Q: What does r2SCAN with HSE06 band edges give for substitutional nickel in α-Ge (remark: an unsure finite-size correction; spin-orbit coupling matters here, and is left out; less sure for a partly filled d or f shell; a charge may not be stable; this method missed its lab check)?
A: The transition level above valence band (-1/-2) is 0.61 eV and the transition level below conduction band (-1/-2) is 0.14 eV.
As measured, Ge (Fd-3m) has a defect level above the valence band of 0.22 eV (for Ni, double acceptor, first ionisation level) and a defect level below the conduction band of 0.3 eV (for Ni, double acceptor, doubly charged A2-, resistivity).